Computed values

Task: estimate the r2SCAN+DMFT at 600 K result for Pb4Ru4O13 (space group F-43m) (double counting: following, bands: r2scan, kelvin: 600).
Answer: resistivity change with the assumed scattering rate scaled by 0.1 33 % and κ_e(600 K) from paramagnetic DMFT 9.5 W/(m·K)